compound	space group	method	magnetic moment per atom [Bohr magnetons per atom]
KAsSe2	Cc	r2SCAN+rVV10	0.0
Ti6Sr2O11N2	C2/m	r2SCAN	0.0